[EAM (force field)] PtPd in Pmmn: isotropic shear modulus μ (Hill approximation) = 63.88 GPa, VRH-averaged elastic modulus E = 177.4 GPa, Poisson's ratio ν_H in the Hill approximation = 0.389, aggregate compressional wave velocity V_P = 4.544 km s⁻¹, polycrystalline transverse sound velocity = 1.940 km s⁻¹, θ_D from the mean sound velocity = 266.2 K
[LDA] C16H4F6P2O2 in P-1: effective mass of electrons = 3.51 mₑ
[PET-OMat-S (machine-learned potential)] WTi2Ge3 in Amm2: volume = 16 Å^3/atom
[PBEsol] KBaBi in P-62m (remark: without LO-TO splitting): highest Γ-point phonon frequency = 149 1/cm